According to vdW-DF-cx, RuNiCuAl (P4mm, tetragonal) has a mean density of states in a window of roughly ±0.2 eV centred on E<sub>F</sub> of 0.978 states/eV per atom and an average Fermi velocity of 2.905 10⁵ m/s.
At the r2SCAN+SOC level, nickeline (nickel arsenide) (P6<sub>3</sub>/mmc, hexagonal) (+0.75% (0001) biaxial strain) shows a mean density of states in a window of roughly ±0.2 eV centred on E<sub>F</sub> of 0.517 states/eV per atom and an average Fermi velocity of 5.817 10⁵ m/s.
According to PBEsol, TaMoRu3Co3 (P-4m2, no. 115) has a mean density of states in a window of roughly ±0.2 eV centred on E<sub>F</sub> of 0.930 states/eV per atom.
At the LDA level, Li2AuSb (F-43m) shows a mean density of states in a window of roughly ±0.2 eV centred on E<sub>F</sub> of 0.087 states/eV per atom.
According to PBEsol, VW (R-3m) has a mean density of states in a window of roughly ±0.2 eV centred on E<sub>F</sub> of 1.070 states/eV per atom, an average Fermi velocity of 4.710 10⁵ m/s and an energy per atom referenced to the Cmmm structure of 383.7 meV/atom.
According to MVS, FeCo<sub>2</sub>Ga<sub>3</sub> (P4/mmm, tetragonal) (remark: doubtful: the cells may be in different spin or electronic states, so their differences needn't come from the stated change) has a mean density of states in a window of roughly ±0.2 eV centred on E<sub>F</sub> of 0.787 states/eV per atom, a spin polarization near E<sub>F</sub> of -36.41 % and a maximum atom-resolved spin moment of 2.305 μ_B.
According to vdW-DF2, Mo5Ir3Ni2 (Cm) (at 10 GPa) has a mean density of states in a window of roughly ±0.2 eV centred on E<sub>F</sub> of 0.876 states/eV per atom.
According to rMS-RPBEl, Mn4Ga2GeC (P-3m1) has a mean density of states in a window of roughly ±0.2 eV centred on E<sub>F</sub> of 0.558 states/eV per atom, a spin polarization near E<sub>F</sub> of -28.75 % and a maximum atom-resolved spin moment of 3.396 μ_B.
At the r2SCAN level, ZnSnS (P2<sub>1</sub>/m, monoclinic) shows a mean density of states in a window of roughly ±0.2 eV centred on E<sub>F</sub> of 0.191 states/eV per atom.
At the LDA level, ZrNi2Si2 (I4/mmm) shows a mean density of states in a window of roughly ±0.2 eV centred on E<sub>F</sub> of 0.584 states/eV per atom.
At the PBEsol level, ZrCo<sub>2</sub>Zn (Fm-3m, cubic) shows a mean density of states in a window of roughly ±0.2 eV centred on E<sub>F</sub> of 0.351 states/eV per atom, an average Fermi velocity of 3.412 10⁵ m/s, an arithmetic mean of the Voigt and Reuss shear moduli of 76.59 GPa, a Hill Young's modulus E<sub>H</sub> of 201.3 GPa, a stiffness matrix element C11 of 251.4 GPa and a stiffness matrix element C12 of 144.8 GPa.
According to PBEsol, titanium phosphide (I4<sub>1</sub>md, tetragonal) has a mean density of states in a window of roughly ±0.2 eV centred on E<sub>F</sub> of 0.957 states/eV per atom, an average Fermi velocity of 1.822 10⁵ m/s, a spin polarization near E<sub>F</sub> of -3.59 % and a maximum atom-resolved spin moment of 0.209 μ_B.
According to PBEsol, AlCo<sub>3</sub>Ag (R3m, rhombohedral) has a mean density of states in a window of roughly ±0.2 eV centred on E<sub>F</sub> of 1.040 states/eV per atom, a spin polarization near E<sub>F</sub> of -50.41 % and a maximum atom-resolved spin moment of 1.679 μ_B.
At the PBEsol level, La<sub>2</sub>Au<sub>4</sub>Zn<sub>2</sub>AlGa (C222, orthorhombic) (shear strain of +5.4% between the [100] and [010] directions) (remark: doubtful: the k-mesh, or the interpolation on it, may be too coarse) shows a mean density of states in a window of roughly ±0.2 eV centred on E<sub>F</sub> of 0.636 states/eV per atom.
According to WC, Sn3Zn2Te5 (R-3m) (on the lattice of Pb3Zn2Te5) has a mean density of states in a window of roughly ±0.2 eV centred on E<sub>F</sub> of 0.153 states/eV per atom.
At the PBEsol level, Pt<sub>5</sub>NiZn<sub>4</sub> (P4/mmm, tetragonal) shows a mean density of states in a window of roughly ±0.2 eV centred on E<sub>F</sub> of 0.583 states/eV per atom, a maximum atom-resolved spin moment of 0.636 μ_B, a MAE (positive for easy axis) of -0.045 meV/atom, a magnetocrystalline anisotropy energy per unit volume (positive values favor an easy axis) of -0.529 MJ/m³ and an atomic orbital magnetic moment (most magnetic element) of 0.041 μ_B.